Relaxed structures from a DFT study of an As dangling bond (backed by one Al, one Ga and one In) near the interface of Al2O3 on As-terminated In0.5Ga0.5As(001)

They can include metastable forms and reference structures, such as a clean host or a free molecule. Learned potentials proposed many of the starting structures, and made any amorphous part.

A reaction's end (Al58As56Ga24H6In24NO81, net moment 1 μB), relaxed in r2SCAN:
250
Lattice="11.849 0 0 0 11.7451 0 -0.5169 -0.4714 31.2563" pbc="T T T"
As 0.882 0.653 0.192
As 8.008 2.025 0.217
As 4.141 4.688 0.228
As 8.103 7.709 0.226
As 10.603 4.761 0.424
H 5.25 5.699 0.474
As 0.626 6.434 0.549
As 3.421 9.272 0.618
As 9.596 9.652 0.62
In 5.755 8.676 1.536
In 11.771 2.672 1.552
In 5.718 2.857 1.641
Ga 2.606 11.391 1.582
Ga 8.52 11.693 1.714
Ga 2.6 5.653 1.912
Ga 8.964 5.875 1.851
In 11.653 8.551 1.899
As 4.082 1.23 2.971
As 10.065 1.305 3.105
As 7.354 4.338 3.091
As 4.161 7.132 3.174
As 7.239 10.112 3.179
As 1.394 4.031 3.28
As 1.367 10.065 3.298
As 10.09 7.217 3.509
Ga 8.659 2.749 4.547
Ga 2.826 2.637 4.647
In 5.625 11.59 4.604
In 5.679 5.635 4.665
In 11.683 5.559 4.745
Ga 2.778 8.565 4.658
In 11.556 11.537 4.661
Ga 8.608 8.677 4.753
As 1.401 1.207 6.1
As 7.29 1.281 6.052
As 4.141 4.115 6.138
As 9.99 4.134 6.122
As 1.422 7.099 6.136
As 7.25 7.138 6.136
As 4.101 10.074 6.109
As 10.007 10.093 6.187
In 5.734 2.686 7.623
In 11.642 2.683 7.554
Ga 2.758 5.608 7.564
Ga 8.638 5.648 7.555
In 5.679 8.615 7.604
In 11.632 8.559 7.59
Ga 2.734 11.494 7.589
Ga 8.636 11.572 7.57
As 10.034 1.239 9.033
As 1.372 4.168 9.021
As 4.1 7.084 9.025
As 10.011 7.077 9.032
As 7.3 10.084 9.04
As 4.11 1.205 9.061
As 7.298 4.205 9.075
As 1.38 10.033 9.066
Ga 2.735 2.698 10.473
Ga 8.695 2.72 10.481
In 11.584 5.581 10.499
In 5.663 5.654 10.546
Ga 2.736 8.516 10.492
Ga 8.653 8.578 10.475
In 11.622 11.513 10.513
In 5.737 11.528 10.551
As 1.335 7.047 11.941
As 4.162 9.957 11.928
As 10.026 10.021 11.945
As 1.347 1.294 11.963
As 7.349 1.3 11.977
As 4.08 4.128 11.987
As 10.049 4.091 12.022
As 7.276 7.13 11.987
Ga 2.784 11.494 13.228
Ga 8.774 -0.149 13.391
Ga 2.624 5.53 13.407
Ga 8.606 5.572 13.37
In 11.604 8.528 13.395
In 5.794 2.783 13.478
In 5.726 8.58 13.55
In 11.621 2.658 13.609
As 4.11 1.205 14.705
As 1.381 10.127 14.679
As 3.985 6.979 14.825
As 9.951 7.02 14.801
As 7.397 10.221 14.879
As 7.329 4.261 15.038
As 10.061 1.155 15.11
As 1.343 4.156 15.116
Ga 2.687 8.637 16.078
Ga 8.781 8.648 16.22
In 5.7 -0.032 16.321
Ga 2.783 2.463 16.37
In 5.53 5.614 16.453
In 11.463 5.685 16.466
In -0.048 11.405 16.484
Ga 8.778 2.816 16.554
As 4.71 9.467 17.368
As 6.608 7.842 17.495
As 0.704 7.889 17.474
As 2.125 0.484 17.69
As 4.591 3.489 17.684
As 10.62 9.383 17.838
H 8.07 10.755 17.754
As 7.232 1.352 18.014
H 9.341 -0.081 18.11
As 9.983 4.614 18.357
N 8.401 11.44 18.435
H 4.331 9.58 18.831
H 1.1 7.647 18.913
Al 3.079 4.016 19.408
O 1.497 4.784 19.746
O 0.074 2.189 19.844
O 6.905 5.95 19.835
Al 1.571 1.156 19.923
Al -0.11 3.98 19.9
Al 6.93 7.916 19.944
Al 8.665 5.789 20.045
O 6.887 9.706 20.111
Al 8.412 10.722 20.312
O 4.632 0.358 20.408
O 2.801 2.482 20.378
Al 7.467 1.886 20.49
O 9.153 2.476 20.484
O 3.864 5.218 20.546
O 8.727 7.566 20.477
Al 10.574 1.392 20.619
O 9.991 -0.22 20.663
O 5.997 2.857 20.793
Al 5.79 10.925 20.838
Al 4.433 1.964 20.852
Al 5.501 5.8 20.868
O 7.288 0.215 21.06
Al 2.195 5.901 21.066
O 5.47 7.576 21.081
O 1.043 0.051 21.166
O 2.68 7.601 21.4
O 0.453 6.474 21.586
O 11.222 3.962 21.662
O 8.719 4.996 21.654
Al 9.766 8.342 21.783
O -0.341 8.966 21.809
O 8.912 9.859 21.929
Al 4.188 8.373 22.034
Al 9.392 3.391 22.111
O 4.798 10.077 22.085
Al 0.629 10.518 22.237
Al 1.092 7.978 22.33
O 10.448 1.431 22.405
O 6.196 5.191 22.415
O 4.279 2.725 22.544
Al 6.105 3.401 22.521
O 2.008 4.833 22.549
O 7.77 2.564 22.582
Al 9.751 11.355 22.572
Al 0.2 5.148 22.686
Al 7.863 5.951 22.938
O 1.921 9.546 22.951
Al 2.711 3.358 23.092
O 9.296 7.154 23.057
O 11.296 11.029 23.512
Al 11.346 2.292 23.605
O 1.245 2.516 23.597
Al 4.83 11.04 23.629
O 5.907 0.83 23.692
O 4.096 7.778 23.728
O 10.038 3.429 23.841
O 8.563 -0.012 23.868
Al 7.543 1.433 23.961
O 1.267 7.457 24.046
O 3.567 0.577 24.18
O 7.042 7.171 24.198
O 6.062 3.227 24.319
O 8.185 4.99 24.444
O -0.297 5.33 24.38
O 6.206 10.114 24.385
Al 4.671 1.976 24.513
Al 2.582 8.699 24.517
Al 8.778 7.603 24.718
O 3.291 3.365 24.797
Al 5.382 7.261 24.813
O 3.799 10.025 24.835
O 9.109 9.236 24.947
Al 7.881 10.405 24.918
Al 9.899 4.769 25.123
Al -0.291 -0.274 25.209
O -0.289 1.554 25.221
Al 6.623 4.655 25.173
Al 0.861 6.301 25.316
Al 1.463 2.379 25.443
O 5.11 5.568 25.356
Al 3.002 -0.292 25.679
O 8.006 1.722 25.707
O 1.25 10.779 25.746
Al 3.622 4.697 25.946
O 9.656 6.607 25.919
O 2.464 5.955 25.973
Al 5.422 9.933 26.006
O 5.018 1.938 26.308
O 5.361 8.171 26.341
O 2.239 8.505 26.282
O 10.238 -0.05 26.398
O 2.468 1.275 26.382
O 0.991 3.67 26.431
Al 9.726 1.754 26.453
O 9.859 3.62 26.499
O 7.167 10.362 26.575
Al 6.667 2.294 26.746
O 6.807 4.072 26.791
O 0.307 6.796 26.918
O 4.406 11.098 26.905
Al 10.527 7.537 27.263
O 11.147 9.223 27.253
Al 1.11 9.582 27.27
O 3.576 3.864 27.534
Al 2.143 7.04 27.5
Al 3.571 2.032 27.6
Al 10.658 10.828 27.906
Al 1.116 3.642 28.144
Al 5.214 7.637 28.058
O 8.526 8.372 28.178
Al 7.784 9.972 28.188
O 9.491 1.891 28.268
Al 9.718 3.694 28.317
O 3.841 6.536 28.252
O 0.516 11.148 28.276
O 6.997 1.976 28.411
Al 6.77 4.84 28.377
O 6.597 6.584 28.419
O 1.781 8.495 28.627
O 1.923 2.127 28.717
O 9.126 11.044 28.734
Al 4.805 11.183 28.669
O 11.362 4.078 28.812
O 8.475 4.902 28.788
O 1.691 5.308 28.774
O 4.711 9.156 28.824
O 4.542 1.309 28.93
O 10.364 6.723 28.856
Al 3.635 4.912 29.041
O 6.617 11.091 29.001
Al 8.465 6.828 29.093
Al 8.104 0.756 29.157
O 3.014 11.052 29.231
O 5.489 4.07 29.284
Al 1.572 0.432 29.354
Al -0.076 5.726 29.412
Al 3.055 9.289 29.588
Al 5.776 2.32 29.695
H 9.534 9.383 30.457

A reaction's end (Al58As56Ga24H6In24NO81, net moment 1 μB), relaxed in r2SCAN:
250
Lattice="11.849 0 0 0 11.7451 0 -0.5169 -0.4714 31.2563" pbc="T T T"
As 0.879 0.672 0.202
As 7.986 2.035 0.197
As 4.148 4.715 0.235
As 8.108 7.737 0.233
As 10.628 4.816 0.435
H 5.256 5.735 0.446
As 0.651 6.483 0.547
As 3.424 9.3 0.622
As 9.601 9.682 0.621
In 11.787 2.711 1.549
In 5.764 8.71 1.534
Ga 2.618 11.426 1.584
Ga 8.521 -0.017 1.719
In 5.733 2.899 1.652
Ga 2.619 5.692 1.922
Ga 8.983 5.919 1.866
In 11.668 8.596 1.903
As 4.097 1.268 2.98
As 10.074 1.35 3.107
As 7.375 4.378 3.104
As 4.179 7.173 3.187
As 7.245 10.148 3.186
As 1.409 4.07 3.287
As 1.385 10.106 3.312
As 10.111 7.263 3.52
Ga 8.681 2.794 4.568
In 5.642 11.633 4.617
Ga 2.845 2.681 4.657
In 5.703 5.681 4.68
Ga 2.799 8.608 4.677
In 11.573 11.588 4.668
In 11.707 5.605 4.756
Ga 8.627 8.726 4.762
As 1.421 1.254 6.116
As 7.31 1.322 6.068
As 4.162 4.16 6.15
As 10.016 4.19 6.147
As 4.124 10.118 6.134
As 1.446 7.139 6.156
As 7.273 7.188 6.154
As 10.024 10.144 6.196
In 5.756 2.734 7.636
In 11.672 2.736 7.578
Ga 2.788 5.651 7.589
Ga 8.665 5.71 7.585
In 11.655 8.613 7.595
In 5.706 8.66 7.636
Ga 2.754 11.542 7.611
Ga 8.656 11.617 7.591
As 10.055 1.29 9.048
As 4.135 1.256 9.083
As 1.408 4.212 9.056
As 7.324 4.252 9.086
As 4.126 7.126 9.057
As 10.041 7.152 9.066
As 1.394 10.081 9.081
As 7.328 10.132 9.077
Ga 2.769 2.74 10.519
Ga 8.72 2.774 10.496
In 11.62 5.646 10.519
Ga 2.748 8.563 10.512
Ga 8.688 8.648 10.534
In 11.643 11.569 10.529
In 5.705 5.698 10.573
In 5.75 11.572 10.582
As 4.158 10.008 11.943
As 1.363 1.329 11.992
As 7.375 1.357 11.997
As 10.079 4.149 12.029
As 4.127 4.175 12.025
As 1.356 7.105 11.979
As 7.336 7.162 12.014
As 10.063 10.115 12.017
Ga 2.77 11.518 13.28
Ga 2.669 5.591 13.441
Ga 8.689 5.627 13.421
Ga 8.758 -0.075 13.461
In 5.815 2.801 13.529
In -0.213 8.591 13.459
In 5.746 8.617 13.521
In -0.188 2.745 13.612
As 4.126 1.217 14.726
As 4.064 7.034 14.818
As 1.442 10.12 14.778
As 9.989 7.084 14.883
As 7.343 10.28 14.864
As 1.375 4.211 15.121
As 7.359 4.313 15.076
As 10.093 1.281 15.167
Ga 8.556 8.622 16.204
Ga 2.901 8.708 16.189
In 5.527 -0.213 16.37
Ga 2.807 2.515 16.353
In 0.019 -0.222 16.506
In 5.528 5.66 16.494
In -0.221 5.836 16.54
Ga 8.676 2.822 16.592
As 6.525 7.904 17.519
As 10.622 9.347 17.496
As 2.172 0.537 17.714
As 4.597 3.514 17.694
As 1.174 7.745 17.692
As 4.624 9.537 17.79
H 7.973 10.716 17.777
As 7.165 1.329 17.975
H 9.267 -0.15 18.08
As 9.974 4.585 18.241
N 8.326 11.416 18.431
H 2.058 7.029 18.73
H 10.336 9.583 18.969
Al 3.038 3.992 19.399
O 1.439 4.722 19.736
O 0.024 2.129 19.819
O 6.859 5.906 19.816
Al 1.551 1.138 19.943
Al -0.155 3.911 19.858
Al 6.903 7.875 19.933
Al 8.611 5.728 20.001
O 6.87 9.653 20.14
Al 8.335 10.709 20.33
O 4.548 0.353 20.396
Al 7.41 1.852 20.419
O 2.759 2.478 20.41
O 8.73 7.508 20.433
O 9.104 2.437 20.462
O 3.815 5.193 20.538
Al 10.522 1.349 20.605
O 9.932 -0.26 20.655
Al 5.684 10.867 20.739
O 5.965 2.835 20.789
Al 4.395 1.953 20.863
Al 5.458 5.763 20.86
O 7.189 0.194 21.013
Al 2.14 5.886 21.026
O 5.452 7.532 21.087
O 0.997 0.023 21.161
O 2.641 7.569 21.409
O 11.169 3.94 21.609
O 8.686 4.961 21.619
O 0.399 6.454 21.561
Al 9.731 8.301 21.769
O 11.468 8.943 21.795
O 8.876 9.819 21.927
Al 4.156 8.341 22.011
Al 9.352 3.353 22.09
O 4.745 10.051 22.052
Al 0.595 10.488 22.233
Al 1.056 7.949 22.318
O 10.411 1.395 22.389
O 6.169 5.157 22.404
Al 6.088 3.369 22.519
O 1.958 4.813 22.52
O 7.746 2.542 22.593
O 4.255 2.708 22.55
Al 0.153 5.115 22.65
Al 9.721 11.311 22.57
Al 7.832 5.913 22.914
O 1.88 9.522 22.947
O 9.252 7.119 23.039
Al 2.673 3.343 23.062
O 11.264 11.001 23.509
Al 11.315 2.251 23.589
O 1.209 2.492 23.57
Al 4.8 11.015 23.595
O 5.875 0.807 23.693
O 4.065 7.759 23.715
O 10.024 3.406 23.812
O 8.528 -0.047 23.855
Al 7.514 1.4 23.951
O 1.233 7.433 24.035
O 3.532 0.557 24.157
O 7.007 7.126 24.198
O 6.026 3.21 24.319
O 8.162 4.956 24.42
O -0.331 5.308 24.352
O 6.169 10.077 24.358
Al 4.634 1.957 24.495
Al 2.552 8.674 24.501
Al 8.741 7.565 24.706
O 3.238 3.346 24.78
Al 5.346 7.238 24.801
O 3.767 10.007 24.817
O 9.07 9.199 24.935
Al 7.841 10.367 24.897
Al 9.874 4.739 25.097
Al -0.317 -0.294 25.203
O -0.315 1.531 25.207
Al 6.594 4.646 25.155
O 5.074 5.547 25.347
Al 0.832 6.268 25.294
Al 1.442 2.371 25.418
Al 2.971 -0.309 25.659
O 7.977 1.699 25.694
O 1.22 10.763 25.745
Al 3.589 4.674 25.931
O 9.628 6.577 25.906
O 2.436 5.935 25.96
Al 5.381 9.911 25.982
O 4.979 1.927 26.295
O 5.326 8.15 26.33
O 2.211 8.49 26.27
O 10.208 -0.071 26.387
O 2.436 1.259 26.364
Al 9.693 1.73 26.441
O 0.953 3.654 26.415
O 9.83 3.596 26.478
O 7.127 10.341 26.555
Al 6.632 2.285 26.72
O 6.784 4.064 26.776
O 0.283 6.77 26.899
O 4.374 11.081 26.887
Al 10.509 7.507 27.242
O 11.118 9.197 27.24
Al 1.082 9.566 27.26
O 3.54 3.847 27.522
Al 2.114 7.029 27.477
Al 3.537 2.014 27.584
Al 10.621 10.801 27.892
Al 5.182 7.619 28.047
Al 1.078 3.621 28.127
O 3.805 6.52 28.242
O 8.483 8.36 28.175
Al 7.744 9.958 28.169
O 9.455 1.876 28.255
Al 9.683 3.68 28.291
O 0.474 11.125 28.277
O 6.961 1.959 28.386
Al 6.739 4.824 28.366
O 6.563 6.567 28.424
O 1.752 8.476 28.617
O 1.887 2.107 28.7
O 9.089 11.029 28.717
Al 4.771 11.166 28.65
O 11.323 4.058 28.8
O 8.445 4.884 28.784
O 1.658 5.275 28.776
O 10.336 6.706 28.843
O 4.68 9.14 28.813
O 4.505 1.292 28.918
Al 3.593 4.896 29.028
O 6.583 11.081 28.985
Al 8.069 0.743 29.133
Al 8.437 6.817 29.086
O 2.977 11.035 29.209
Al 1.539 0.416 29.34
O 5.456 4.048 29.267
Al -0.111 5.701 29.416
Al 3.025 9.274 29.576
Al 5.746 2.3 29.672
H 9.53 9.411 30.455

A reaction's end (Al58As56Ga24H6In24NO81, net moment 1 μB), relaxed in r2SCAN:
250
Lattice="11.849 0 0 0 11.7451 0 -0.5169 -0.4714 31.2563" pbc="T T T"
As 0.912 0.713 0.216
As 4.114 4.693 0.202
As 8.102 7.712 0.249
As 7.963 2.06 0.269
As 10.618 4.791 0.394
H 5.229 5.703 0.425
As 0.642 6.468 0.515
As 3.455 9.329 0.633
As 9.589 9.674 0.639
In 11.781 2.724 1.563
In 5.779 8.692 1.55
Ga 2.629 11.441 1.6
Ga 8.524 -0.023 1.737
In 5.702 2.902 1.665
Ga 8.976 5.899 1.843
Ga 2.602 5.689 1.902
In 11.668 8.582 1.887
As 4.085 1.273 2.998
As 10.073 1.352 3.109
As 7.361 4.38 3.096
As 4.17 7.161 3.171
As 7.243 10.145 3.195
As 1.4 4.081 3.288
As 1.377 10.102 3.295
As 10.107 7.245 3.5
Ga 8.669 2.797 4.554
In 5.635 11.628 4.62
Ga 2.829 2.687 4.662
In 5.695 5.683 4.676
Ga 2.792 8.607 4.658
In 11.572 11.586 4.661
In 11.693 5.605 4.761
Ga 8.627 8.713 4.751
As 1.406 1.258 6.113
As 7.297 1.33 6.052
As 4.149 4.168 6.144
As 9.998 4.185 6.135
As 1.434 7.15 6.139
As 7.264 7.191 6.145
As 4.107 10.118 6.123
As 10.017 10.142 6.181
In 5.742 2.734 7.625
In 11.652 2.738 7.57
Ga 2.77 5.666 7.57
Ga 8.653 5.707 7.568
In 11.644 8.616 7.587
In 5.696 8.668 7.619
Ga 2.741 11.548 7.602
Ga 8.642 11.624 7.564
As 10.031 1.291 9.033
As 1.383 4.234 9.032
As 4.106 7.14 9.035
As 10.022 7.15 9.042
As 7.313 10.151 9.05
As 4.116 1.267 9.072
As 7.304 4.256 9.073
As 1.382 10.088 9.07
Ga 2.749 2.772 10.488
Ga 8.696 2.776 10.48
In 5.667 5.697 10.544
In 11.602 5.663 10.506
Ga 2.738 8.576 10.5
Ga 8.676 8.662 10.491
In 11.61 11.561 10.509
In 5.738 11.583 10.561
As 1.333 1.354 11.935
As 4.148 10.022 11.932
As 7.346 1.368 11.984
As 4.086 4.202 12.022
As 10.05 4.166 12.006
As 1.345 7.12 11.97
As 7.276 7.202 11.952
As 10.048 10.089 11.995
Ga 2.746 -0.185 13.218
Ga 8.62 5.675 13.328
Ga 8.758 -0.073 13.408
In 5.787 2.829 13.502
Ga 2.647 5.629 13.453
In -0.204 8.607 13.461
In 5.704 8.602 13.528
In -0.192 2.764 13.571
As 4.071 1.254 14.688
As 1.439 10.196 14.75
As 9.963 7.063 14.807
As 7.355 10.242 14.824
As 3.982 7.087 14.898
As 7.294 4.415 14.989
As 10.088 1.286 15.09
As 1.364 4.217 15.13
Ga 8.768 8.699 16.194
Ga 2.848 8.826 16.238
In 5.453 -0.243 16.268
Ga 2.785 2.507 16.379
Ga 8.7 2.984 16.45
In 5.537 5.729 16.506
In 11.497 5.748 16.48
In -0.036 11.482 16.513
H 8.79 0.025 16.648
As 0.745 7.954 17.453
As 6.596 7.964 17.512
N 8.361 -0.01 17.576
H 7.862 10.848 17.639
As 7.01 1.554 17.726
As 4.596 3.53 17.704
As 2.123 0.574 17.764
As 10.633 9.423 17.808
As 4.664 9.569 17.858
H 9.09 -0.001 18.317
As 9.999 4.559 18.32
H 1.05 7.682 18.913
Al 3.059 3.963 19.439
O 9.652 -0.215 19.833
O 1.456 4.689 19.754
Al -0.139 3.806 19.886
O 6.926 5.934 19.852
Al 6.95 7.876 19.917
O 0.013 2.01 19.966
Al 8.688 5.764 20.013
Al 1.582 1.086 20.056
Al 7.444 1.806 20.203
O 6.979 9.659 20.191
O 4.53 0.368 20.344
O 8.793 7.545 20.436
O 9.128 2.361 20.54
Al 10.44 1.114 20.563
O 2.775 2.502 20.58
O 3.86 5.186 20.554
Al 8.354 10.703 20.609
Al 5.647 10.848 20.636
O 6.071 2.829 20.743
Al 4.486 1.968 20.826
Al 5.509 5.782 20.883
O 7.145 0.213 20.953
Al 2.163 5.865 21.038
O 5.479 7.553 21.088
O 1.138 -0.078 21.274
O 2.663 7.545 21.406
O 11.176 3.878 21.628
O 8.766 5.002 21.645
O 0.411 6.42 21.597
Al 9.877 8.274 21.692
O -0.278 8.93 21.849
O 9.156 9.899 21.942
Al 9.344 3.361 22.045
Al 4.167 8.347 22.019
O 4.771 10.061 22.032
O 10.522 0.805 22.328
O 6.25 5.169 22.424
Al 1.112 7.888 22.381
Al 0.679 10.443 22.376
O 4.394 2.694 22.532
Al 6.177 3.372 22.49
O 2.012 4.812 22.518
Al 0.203 5.035 22.647
O 7.799 2.594 22.664
Al 2.734 3.275 22.862
Al 7.937 5.942 22.952
O 9.322 7.197 23.02
O 1.969 9.434 23.024
Al 9.763 10.869 23.286
Al 11.423 1.915 23.38
O 1.26 2.472 23.36
Al 4.816 11.006 23.596
O 5.907 0.783 23.747
O 10.099 3.055 23.715
O 4.125 7.745 23.723
O 11.446 10.758 23.838
O 8.485 0.056 24.031
Al 7.488 1.517 24.035
O 3.554 0.543 24.14
O 1.254 7.339 24.084
O 7.112 7.125 24.225
O 6.118 3.181 24.331
O -0.385 5.21 24.335
O 8.311 4.899 24.42
O 6.159 10.049 24.391
Al 4.656 1.961 24.471
Al 8.831 7.755 24.648
Al 2.604 8.6 24.567
O 9.088 9.48 24.573
O 3.249 3.336 24.668
Al 5.418 7.216 24.792
Al 9.966 4.354 24.943
O 3.79 9.994 24.859
O -0.027 1.43 25.048
Al 7.735 10.486 24.995
Al 6.691 4.638 25.146
Al 1.528 2.409 25.264
O 5.142 5.514 25.289
Al 0.834 6.136 25.326
Al -0.111 -0.262 25.425
Al 3.042 -0.277 25.692
O 7.909 1.688 25.83
Al 3.63 4.654 25.851
O 2.487 5.923 25.945
O 1.38 10.758 25.939
O 9.593 6.974 25.969
Al 5.34 9.872 26.011
O 2.478 1.32 26.31
O 4.962 1.98 26.288
O 0.986 3.702 26.278
O 5.346 8.115 26.324
O 2.257 8.454 26.325
O 10.324 0.053 26.494
O 9.868 3.487 26.478
Al 9.546 1.693 26.621
O 7.126 10.275 26.622
Al 6.572 2.332 26.809
O 6.823 4.095 26.786
O 0.312 6.742 26.909
O 4.433 11.13 26.896
Al 10.597 7.568 27.263
O 11.161 9.267 27.27
Al 1.156 9.569 27.347
O 3.533 3.875 27.477
Al 2.157 6.996 27.491
Al 3.516 2.054 27.57
Al 1.118 3.676 28.011
Al 10.642 10.837 28.007
Al 5.222 7.633 28.056
Al 9.709 3.719 28.346
O 3.852 6.539 28.25
Al 7.712 10.023 28.285
O 9.399 1.941 28.391
Al 6.77 4.862 28.375
O 6.606 6.598 28.418
O 8.438 8.468 28.363
O 0.488 11.148 28.366
O 6.917 2.031 28.471
O 1.872 2.148 28.642
O 11.371 4.117 28.713
O 1.694 5.325 28.708
O 1.786 8.46 28.665
O 9.068 11.121 28.741
Al 4.769 11.23 28.667
O 8.479 4.931 28.772
O 10.363 6.769 28.849
O 4.717 9.171 28.79
O 4.475 1.35 28.923
Al 3.637 4.911 29.003
O 6.563 11.173 29.035
Al 8.458 6.867 29.108
Al 8.02 0.811 29.243
O 5.441 4.116 29.243
O 2.991 11.05 29.197
Al 1.565 0.469 29.366
Al -0.069 5.748 29.373
Al 3.072 9.286 29.596
Al 5.68 2.373 29.745
H 9.52 9.402 30.472
